| crystal | symmetry | case | functional | remark | surface energy γ [J/m^2] |
|---|---|---|---|---|---|
| CoGe | Pnma | (100) surface plane, 13.4 Å slab | DFT-r2SCAN | doubtful: the reference from which the result counts may be unsound | 1.81 |
| Rh₃Ta | P6₃/mmc | (0001) surface plane, 6.6 Å slab | DFT-r2SCAN | - | 2.53 |
| Al₅AgNi₄ | P4/mmm | (110) surface plane, 8.1 Å slab | DFT-r2SCAN | - | 1.59 |
| Hf5N4 | I4/m | (100) surface, 3.5 Å film | BLYP | doubtful: it includes the strain energy of another functional's geometry | 1.75 |
| Ni₈PtCo₂ | C2/m | (100) surface plane, 18.4 Å slab | DFT-r2SCAN | - | 2.75 |
| InSc₄C₂S | P6̄m2 | (112̄0) surface plane, 5.0 Å slab | DFT (LDA) | doubtful: it includes the strain energy of another functional's geometry | 1.84 |
| PtCa₂O₄ | Pbam | (100) surface plane, 14.3 Å slab | SCAN+rVV10 | doubtful: it includes the strain energy of another functional's geometry | 2.22 |
| Ru₄Zr₅Sc | P4/mmm | (110) surface plane, 9.2 Å slab | DFT-r2SCAN | - | 1.85 |